Bi (0001) [R-3m]/GeSe (100) [Pnma] junction / r2SCAN+rVV10 / shortest nearest-neighbour distance across the interface 3.26 angstrom / interface dipole -0.265 eV
Pt (100) [Fm-3m]/CaZrO3 (010) [Pnma] junction / r2SCAN+rVV10 (remark: this method failed a lab check: work of separation) / work per unit area to separate the interface into two free surfaces 1.95 J/m2
Fd-3m SrPd2(100) on P-3m1 Ag2F(01-11) / r2SCAN+rVV10 / work per unit area to separate the interface into two free surfaces 1.83 J/m2 / shortest nearest-neighbour distance across the interface 2.33 angstrom / V_CPD -0.859 eV
Pbcn W2C(010) on P-31m CaSb2O6(11-20), fit 2 / r2SCAN+rVV10 (remark: this method failed a lab check: work of separation) / work per unit area to separate the interface into two free surfaces 4.13 J/m2
KF (100) [Fm-3m]/CaSb2O6 (10-12) [P-31m] junction / r2SCAN+rVV10 / work per unit area to separate the interface into two free surfaces 0.633 J/m2 / shortest nearest-neighbour distance across the interface 2.13 angstrom / interface dipole -2.27 eV
Cd0.125Mg0.875S0.625Se0.375/InP heterojunction, strained to InP (110) / HSE06 + spin-orbit coupling (remark: this method failed a lab check: barrier for electrons) / conduction band offset Ec(InP) − Ec(Cd0.125Mg0.875S0.625Se0.375) -0.584 eV
SiGe (Ge content 28.125%)/SiGe (Ge content 31.25%) heterojunction, strained to Si (001) / HSE06 + spin-orbit coupling / conduction band offset Ec(Si0.6875Ge0.3125) − Ec(Si0.71875Ge0.28125) 0.0126 eV / valence band offset Ev(Si0.71875Ge0.28125) − Ev(Si0.6875Ge0.3125) -0.0317 eV / calculated band gap Eg of Si0.71875Ge0.28125 0.915 eV / calculated band gap Eg of Si0.6875Ge0.3125 0.896 eV
YZr/a-SiO2 interface / DFT (r2SCAN) (remark: a learned potential made the glass) / effective work function 3.13 eV / work function of the metal surface exposed by separating the interface 2.79 eV / unrelaxed work of adhesion 2.60 J/m2
Lu2Ti2O7 (110) [Fd-3m]/BaSnO3 (110) [Pm-3m] junction / r2SCAN+rVV10 / work per unit area to separate the interface into two free surfaces 1.65 J/m2 / shortest nearest-neighbour distance across the interface 1.80 angstrom / interface dipole -0.753 eV
AlInN2 (010) [Pmc21] [wurtzite (10-10)]/RbBr (100) [Fm-3m] junction / r2SCAN+rVV10 / work per unit area to separate the interface into two free surfaces 0.389 J/m2 / shortest nearest-neighbour distance across the interface 2.92 angstrom / interface dipole 1.21 eV
MgMoN2 (0001) [P63/mmc] with an AlPO4 (0001) [P3121] overlayer / r2SCAN+rVV10 with HSE06 band edges / valence band offset Ev(AlPO4) − Ev(MgMoN2) -5.87 eV / conduction band offset Ec(AlPO4) − Ec(MgMoN2) 0.695 eV
KI (100) [Fm-3m] with a TiS3 (001) [P21/m] overlayer / r2SCAN+rVV10 with HSE06 band edges / valence band offset Ev(TiS3) − Ev(KI) 0.258 eV / conduction band offset Ec(TiS3) − Ec(KI) -3.37 eV
vertical arsenene/PtTe2 heterostructure of monolayers / r2SCAN+rVV10 with HSE06 band edges (remark: this method failed a lab check: barrier for holes) / valence band offset Ev(PtTe2) − Ev(arsenene) 1.17 eV
MgCO3 (10-14) [R-3c]/FeBO3 (10-14) [R-3c] junction / r2SCAN+rVV10 / work per unit area to separate the interface into two free surfaces 1.69 J/m2 / shortest nearest-neighbour distance across the interface 2.05 angstrom / interface dipole -0.495 eV
CoSi2/InGaP2 (001) / DFT (r2SCAN) / specific interfacial energy 1.32 J/m2
Re (0001) [P63/mmc]/HfO2 (111) [Fm-3m] junction / r2SCAN+rVV10 / shortest nearest-neighbour distance across the interface 2.22 angstrom / interface dipole 0.999 eV
CaSe (100) [Fm-3m]/Xe (100) [Fm-3m] junction / r2SCAN+rVV10 / work per unit area to separate the interface into two free surfaces 0.204 J/m2 / shortest nearest-neighbour distance across the interface 3.47 angstrom / interface dipole 0.580 eV
Im-3m Nb(110) on P2/c GdTaO4(010) / r2SCAN+rVV10 with HSE06 band edges (remark: this method failed a lab check: a barrier's change between two metals on one substrate; 4f levels left out) / φBn 1.35 eV / φBp 4.26 eV
SnSe (100) [Pnma]/KPrS2 (10-14) [R-3m] junction, lattice match 2 / r2SCAN+rVV10 / work per unit area to separate the interface into two free surfaces 0.407 J/m2 / shortest nearest-neighbour distance across the interface 2.85 angstrom / interface dipole 0.511 eV
CuZn (110)–ZrO2 (−111) (baddeleyite type) interface / r2SCAN+rVV10 with HSE06 band edges / φBn 1.55 eV
vertical Ca(OH)2/WS2 heterostructure of monolayers / r2SCAN+rVV10 with HSE06 band edges / conduction band offset Ec(Ca(OH)2) − Ec(WS2) 2.80 eV
NbGa3 (001) [I4/mmm]/Cu (100) [Fm-3m] junction / r2SCAN+rVV10 / work per unit area to separate the interface into two free surfaces 2.85 J/m2 / shortest nearest-neighbour distance across the interface 2.34 angstrom / V_CPD -0.183 eV
a-SiO2/a-HfO2 (oxide layer: 75% Lu + 25% Zr) / DFT (r2SCAN) (remark: a learned potential made the glass) / ΔVT -0.255 V / added thickness 2.54 angstrom / excess energy per cation over the crystalline oxide 0.210 eV
CuAlS2 (110) [I-42d] with a ZrO2 (100) [P42/nmc] overlayer / r2SCAN+rVV10 with HSE06 band edges / valence band offset Ev(ZrO2) − Ev(CuAlS2) -3.46 eV / conduction band offset Ec(ZrO2) − Ec(CuAlS2) -0.900 eV